PET-OMAD-S (machine-learned potential) run on Y2GaSn2Bi in Amm2, no. 38 finished: bulk modulus = 61 GPa
DFT (PBEsol) run on YZnIn in Imma, no. 74, ε_[010] = -3%, uniaxial finished: theoretical band gap = 0.0 eV